DFT results

the reaction HfCp2Cl2* → HfCpCl2* + (Cp)* on Si-terminated HfSi(210) (axes b < c < a); rev-vdW-DF2 (remark: this method missed its lab check; DFT didn't follow the whole path); Ea from the adsorbed reactant: 0.90 eV; Ea,app (from the gas-phase reactant): -1.05 eV